1. ScHfO [P4/nmm, no. 129]: SevenNet-0 (machine-learned potential) elastic constant C44 46.96 GPa, Poisson's ratio (Hill average) 0.403, longitudinal speed of sound in a polycrystal 4.850 km/s, transverse speed of sound in a polycrystal 1.953 km/s, elastic Debye temperature 265.2 K
2. AuAg2In [I4/mmm, no. 139]: PET-OMAD-S (machine-learned potential) elastic constant C44 28.47 GPa, Poisson's ratio (Hill average) 0.381